First-principles data

Crystal  Case  Functional  Shortest bond from adsorbate H to surface Ru [Å]
atomic H adsorbed on Ru(0001) precovered with 1.9 chd per nm²  1.59 nm² cell, chd: 1,3-cyclohexadiene  rev-vdW-DF2  1.90